First-principles data

beta-Si$_{3}$N$_{4}$, Rh in an interstitial position, net spin 2 μB at charge +1 and 1 μB at charge 0 | HISS (remark: such barriers missed their lab check, and real ones can be far lower) | electron capture barrier from Marcus theory (initial charge state +1) 1.14 eV
zinc-blende Si$_{0.5}$Ge$_{0.5}$ (space group F$\bar{4}$3m, No. 216), Fe substitutional on Si, an ordered alloy, net spin 4 μB at charge 0 and 5 μB at charge -1 | DD-r2SCAN (remark: the spin is unsure; such barriers missed their lab check, and real ones can be far lower) | Marcus barrier for valence-band hole capture by the -1 charge state 0.23 eV
4H-SiC (space group P63mc), Rh on Si's site, on the hexagonal site of Si, net spin 0 μB at charge +1 and 1 μB at charge 0 | HISS (remark: such barriers missed their lab check, and real ones can be far lower) | electron capture barrier from Marcus theory (initial charge state +1) 1.66 eV | ΔE$_{b}$ for hole capture, q = 0 (classical, from potential energy curves along the configuration coordinate) 1.66 eV | Marcus barrier for valence-band hole capture by the 0 charge state 1.34 eV
diamond cubic Si (space group Fd-3m), interstitial Nb, net spin 2 μB at charge +1 and 1 μB at charge 0 | DFT-r2SCAN (remark: such barriers missed their lab check, and real ones can be far lower) | electron capture barrier from Marcus theory (initial charge state +1) 0.55 eV | Marcus barrier for valence-band hole capture by the 0 charge state 0.24 eV